Calculated properties

Within DD-PBE0 on HSE06 geometries, the (W(Hf)–Mg(Hf)) defect complex in m-HfO2 (charge -1, spin 1/2, about C1 symmetry, nucleus: Hf with 7 O at 2.04 to 2.24 Å, 3.48 Å from the atom with the most spin) (remark: hardly checked against measurements for such a metal; the isotropic part lacks core polarization) is found to have an isotropic ¹⁷⁷Hf hyperfine coupling a of 6.96 MHz and an axial ¹⁷⁷Hf hyperfine coupling b (A∥ = a + 2b) of 0.24 MHz.